Computed values

With PBEsol, we obtain for GaBP2 (P3m1) (+1.6% biaxial strain in the (11-20) plane, other dimensions held) a strain energy per atom of 7.549 meV atom⁻¹ and a half-trace of the in-plane stress tensor (compression negative) of 4.588 GPa.